DFT-PBEsol run on monoclinic GaTaOCl₄ (No. 5), nanosheet, 1 monolayer (remark: doubtful: it includes the strain energy of another functional's geometry) finished: energy of formation = -1.6 eV per atom
PET-OMAD-S (machine-learned potential) run on monoclinic Zn₂Cd₂Se₃Te (No. 5) finished: energy of formation = -0.5 eV per atom
PET-OMat-S (machine-learned potential) run on rhombohedral Ti₅Hf₃N₈ (No. 166) finished: energy of formation = -1.8 eV per atom
rMS-RPBEl run on hexagonal PdTiGe (No. 187) (remark: doubtful: it includes the strain energy of another functional's geometry) finished: energy of formation = -0.7 eV per atom
DFT-PBEsol run on tetragonal NiPt₈ (No. 139) finished: energy of formation = 0.0 eV per atom
WC run on tetragonal Co₄CaSrN₄ (No. 97) finished: energy of formation = -0.6 eV per atom
DFT-PBEsol run on triclinic Nb₃Ta₃B₈ (No. 2) finished: energy of formation = -0.8 eV per atom
PET-MAD-S 1.6 (machine-learned potential) run on tetragonal Au₄La (No. 139) finished: energy of formation = -0.6 eV per atom
vdW-DF2 run on Sr3MgPd3 (Cmcm) (remark: doubtful: it includes the strain energy of another functional's geometry) finished: energy of formation = -0.8 eV per atom
MACE-MPA-0 (machine-learned potential) run on trigonal Sr₅Sb₄O₁₅ (No. 164) finished: energy of formation = -2.2 eV per atom
hybrid DFT (HSE06) run on monoclinic IrRuS₄ (No. 14) (remark: doubtful: it includes the strain energy of another functional's geometry) finished: energy of formation = -0.6 eV per atom
r2SCAN+SOC run on monoclinic In₂Pd₇Ba₃ (No. 12) (remark: doubtful: it includes the strain energy of another functional's geometry) finished: energy of formation = -0.6 eV per atom
hybrid DFT (HSE06) run on TiCr6P4 (P-6m2) (remark: doubtful: it includes the strain energy of another functional's geometry) finished: energy of formation = 0.0 eV per atom
r2SCAN+SOC run on orthorhombic Ga₈Cu₃Pd₂ (No. 65) (remark: doubtful: it includes the strain energy of another functional's geometry) finished: energy of formation = -0.2 eV per atom
r2SCAN-L run on Ca4Ag2Ga (R-3m) (remark: doubtful: it includes the strain energy of another functional's geometry) finished: energy of formation = -0.3 eV per atom
PET-MAD-S 1.6+D3(BJ) (machine-learned potential) run on Mg8S6TeSe (I-42m) finished: energy of formation = -1.6 eV per atom
rev-vdW-DF2 run on rhombohedral SnSbSe₃ (No. 148) finished: energy of formation = -0.2 eV per atom
hybrid DFT (HSE06) run on monoclinic MnCrSe₄ (No. 10) (remark: doubtful: it includes the strain energy of another functional's geometry) finished: energy of formation = -0.6 eV per atom
HSE06+D3(BJ) run on trigonal Bi₄InTe₇ (No. 164) finished: energy of formation = -0.3 eV per atom
r2SCAN+rVV10 run on monoclinic Sn₂CdPbS₄ (No. 6) finished: energy of formation = -0.6 eV per atom
MACE-MPA-0 (machine-learned potential) run on ZrTiN (Pmn21) finished: energy of formation = -1.2 eV per atom
hybrid DFT (HSE06) run on Bi2Sb2As3P (Cm) (remark: doubtful: it includes the strain energy of another functional's geometry) finished: energy of formation = 0.0 eV per atom
DFT (r2SCAN) run on tetragonal YLaMg (No. 107) finished: energy of formation = -0.1 eV per atom
DFT (r2SCAN) run on trigonal SnPd₂Se₃ (No. 164) finished: energy of formation = -0.4 eV per atom